When cyclo[CH2CH2CHCHCH2CHCHCH] adsorbed on Al/Cu-terminated θ-CuAl2(101) is calculated with rev-vdW-DF2, the nearest-neighbour C_ads–Al_surf distance is 2.03 angstrom, the nearest-neighbour C_ads–Cu_surf distance is 2.31 angstrom and the maximum C–C bond distance in the adsorbate is 1.55 angstrom. When CH3CH(CH3)NC(CH2)NC(CH2)CH3 adsorbed on the Al/Cu-terminated (001) surface of η2-CuAl, indexed with b < c < a is calculated with rev-vdW-DF2, the nearest-neighbour C_ads–Al_surf distance is 2.10 angstrom, the nearest-neighbour N_ads–Al_surf distance is 1.93 angstrom, the maximum C–C bond distance in the adsorbate is 1.53 angstrom and the d_max(C-N) within the adsorbate is 1.49 angstrom. When CH adsorbate on NiAl(100), Al-terminated is calculated with rev-vdW-DF2, the nearest-neighbour C_ads–Al_surf distance is 2.15 angstrom and the internal C-H bond length of the adsorbate is 1.11 angstrom.